[rev-vdW-DF2] CHOH adsorbate on Ir(111) precovered with ethylcyclopentadienyl at an areal density of 1.9 nm⁻², supercell area of 1.61 nm²: net QTAIM charge on the adsorbate = 0.00 e, ΔΦ_ads = 0.00 eV, highest harmonic vibrational frequency of the adsorbate = 3040 1/cm
[r2SCAN] amorphous In-Ga-Zn oxide (In:Ga:Zn = 2:1:1), O atom (bonded to 3 In; 2.93 Å from the defect) at an O vacancy with one H 2.6 Å away (charge -1; as H on metal; the missing O was bonded to 3 In; the metals nearest to the vacant site are In at 1.7 Å, In at 1.8 Å, In at 2.3 Å, In at 3.1 Å and Ga at 3.4 Å) (remark: such values missed their lab check; a learned potential made the glass; it may ionize in a larger cell; metals trap two of the electrons, and in HSE06 such forms are almost never as stable as charge +1): ¹⁷O C_Q = 4.14 MHz, asymmetry parameter η of the electric field gradient tensor = 0.33
[harmonic transition-state theory on optB88-vdW//rev-vdW-DF2] reaction Pt(CH3)2(CO)2* → Pt(CH2)(CH3)(CO)2* + H* on Si-terminated PtSi(011) (axes b < a < c) precovered with 3.8 CH3 per nm², supercell area of 1.58 nm² (remark: the same calculation in rev-vdW-DF2 missed its lab check on clean surfaces' barriers; may be too fast, as any rise to the separated fragments isn't counted): log₁₀ of the forward rate constant k_f (s⁻¹) at 200 °C = -1.4, log₁₀ of the forward rate constant k_f (s⁻¹) at 300 °C = 1.1, log₁₀ of the forward rate constant k_f (s⁻¹) at 400 °C = 2.8, log10 of the reactive uptake coefficient at 300 °C, excluding site blocking by the layer = -5.5
[ωB97M-V/SMD//B3LYP-D4] oxidation reaction between H2O2(aq) and the germanium-silicon bond of Ge(OSiH3)2(SiH3)-SiH3 (cluster representation of SiGe with its native oxide on top), stepwise oxidation mechanism, 3 additional explicit waters, etchant concentration 1 mol/L (remark: this method missed its lab check; in ωB97M-V/SMD it lies below a neighboring minimum, so is no barrier from that side): G_rel of the 1st TS (Si–O formation with 2-fold H transfer, 25 °C, separated reactants as reference) = 72.9 kJ/mol
[B3LYP-D4/C-PCM] second transition state in the aqueous cleavage of the Si-C bond of Si(OSiH3)(OH)2-CH3 (a cluster model of a low-k organosilicate) by two HF, 3 further explicit waters, etchant at 1 mol/L, its parts already together, associative path; at this point: Si-C breaks and 2 H transfers: Si-C bond distance (bond to the leaving group) = 2.061 angstrom, absolute value of the imaginary frequency = 1049 1/cm
[HISS] O vacancy with added NH near the interface of SiO2 on the polar faces of 4H-SiC (model 3), 0.8 Å into a-SiO2 from interface 1, SiO2/4H-SiC(0001) (Si face) (remark: one site in one model; a metastable level in HSE06; the passivant doesn't stay bonded at the defect; includes a wider rearrangement of the stack; its rebonding leaves an atom further out short of a bond; the same calculation in HSE06 missed its lab check): E(+2/+1) − E_V in terms of the 4H-SiC valence band edge = 0.36 eV
[HSE06 on r²SCAN geometries] CSi [No. 186], Ge_Si at the Si core of the basal-plane 30° Shockley partial dislocation, 4H polytype, Burgers vector 1/3⟨1-100⟩, line along ⟨11-20⟩, glide plane (0001), core structure: glide set, with its core atoms paired along the line, one defect per 12.3 Å of line (remark: the same calculation in r2SCAN missed its lab check in Si): binding energy to the dislocation in charge state 0 (positive = attractive) = 0.14 eV
[r²SCAN molecular dynamics] initially bare cubic TaN(100), then modified (N replaced by O: 5.2 per nm²), recoil ejection of N from the surface, PKA: N with 4 N–Ta bonds to the surface, depth from topmost atom: 2.38 Å, E_PKA = 11.41 eV, direction: outward normal, cell: 0.77 nm², temperature: 0 K, one trajectory: N rise (t = 4.39 fs) = 0.54 angstrom, N rise (t = 9.15 fs) = 1.06 angstrom, N rise (t = 14.41 fs) = 1.56 angstrom, N rise (t = 20.74 fs) = 2.02 angstrom, N rise (t = 30.18 fs) = 2.53 angstrom, N rise (t = 42.77 fs) = 3.06 angstrom
[r²SCAN molecular dynamics] adsorbate-free InP(110), recoil ejection of P from the surface, P recoil of 6.967 eV, one trajectory, polar 50° from the outward normal, azimuth random among open directions, P 0.01 Å below the topmost atom with 3 bonds to surface In atoms, 1.47 nm² cell, 0 K: P rise (t = 127.93 fs) = 3.53 angstrom
[HSE06 ΔSCF] Si(110) with an overlayer of SiO2, O atom (bonded to 1 P at 1.61 Å and 1 Si at 1.63 Å with an angle of 153°; bonded to the added P; 1.8 Å into the amorphous SiO2 from the interface) at a Si dangling bond (backed by two O and one Si) with P in place of the Si (charge 0; 1.5 Å into the amorphous SiO2 from the interface) in a stack (remark: atoms' shifts narrowly missed their lab check; one small model of the interface): O 1s CLS vs. mean BE inside defect-free a-SiO2 = -0.59 eV
[CCSD(T)//ωB97X-D3(BJ)] gas-phase dissociative ionization e⁻ + HfBr(NMe2) → HfBr + NMe2⁺ (rearranged) + 2 e⁻ (remark: not checked against measurements; the spin-orbit correction may lower a closed shell slightly too much): thermochemical onset at 0 K = 9.95 eV
[PBEsol on r²SCAN+rVV10 geometries] a shorted capacitor of wurtzite Al0.67Sc0.33N (0001) between Mo(110) electrodes, 8 cation planes thick, ordered alloy with zigzag chains of the rarer cation, bcc Mo strained to fit the film, abrupt single-domain model, with W in place of the metal of the electrode's first plane at its top interface (remark: not checked against measurements; such voltages were far off in lab checks, mostly with the wrong sign): built-in potential V_bi (n-type Schottky barrier at the top electrode minus that at the bottom, at D = 0) = 0.00 V
[HSE06 ΔSCF on r²SCAN+rVV10 geometries] hydroxylated monoclinic HfO2 (001) facet with 7.6 μ-OH groups per nm², N atom (in C8H25N4Sn; bonded to 2 C and Sn) of reacted Sn(NMe2)4 (turned into C8H25N4Sn (with H from the slab, on Hf and O)), 0.95 nm⁻² coverage (remark: not checked against measurements; other products may be lower): N 1s BE shift vs. N bonded to 2 C and Sn in Sn(NMe2)4(g) = -0.33 eV
[PBEsol on r²SCAN geometries] VN [P-6m2], Ga migration by the interstitial mechanism (remark: not checked against measurements): E_m (3D) = 1.88 eV, solution energy at the highest saddle point, relative to bulk Ga = 12.62 eV
[r²SCAN+rVV10] fluorinated α-Al2O3(0001), with 10.2 F per nm², ligand transfer F* + GaCl3 → Cl* + GaFCl2, which hands Cl to a top Al atom (originally bonded to 2 O and 2 F), 1.37 nm² cell (remark: the starting site has a lower form): Cl-Al distance of the newly formed bond in the product = 2.06 angstrom
[rev-vdW-DF2] CH3 on the Si-terminated tetragonal WSi2(112) surface at an initial Br coverage of 6.4 atoms/nm², supercell area of 1.24 nm² (remark: the surface itself rearranges; the layer rearranges into a higher form than its reference, and a lower one may exist; the layer has a lower arrangement that the search missed): nearest surface Si distance from adsorbate C = 1.89 angstrom, d_C–H of the adsorbed species = 1.10 angstrom